Simulation summary

crystal, symmetry, theory, remark, result
HfGeTi2Se8, Pmm2, rVV10, -, atomic volume 25 A^3/atom
Al6AsSb5, Cm, MACE-MPA-0 (machine-learned potential), without LO-TO splitting, highest optical phonon frequency at Γ 304 1/cm
LaScTa2O8, P2, MACE-MPA-0 (machine-learned potential), -, ΔHf -3.4 eV per atom
α′-Ag3In, Pm-3m, PBEsol, -, "Fermi velocity averaged over the Fermi surface 12.21 10⁵ m/s; directionally averaged bare plasma frequency 8.438 eV; bulk resistivity × MFP, directional mean 9.072 10⁻¹⁶ Ω m²"